Q: What does RPBE//r2SCAN+rVV10 give for the etch step (*O)2SiF2 + HF(g) + NH3(g) → (*O)SiF3 + *OH + NH3(g) (HF breaking the Si-O back bond, with NH3 as the proton's relay; once the site has reacted with 2 HF) on bare α-quartz SiO2(0001), closed by siloxane bridges (1.44 nm² cell) (remark: not checked against measurements; a better way to the gas may need less)?
A: The desorption energy E_des of the volatile product is 0.41 eV.

Task: estimate the rev-vdW-DF2 result for CH2CCHC adsorbed on Ir(111) precovered with 3.9 N per nm² (1.03 nm² cell) (remark: this method missed its lab check on clean surfaces).
Answer: formation energy relative to CH4(g) and H2(g) 4.38 eV and change in adsorbate binding energy from the clean surface (positive = weakened, negative = strengthened) 0.82 eV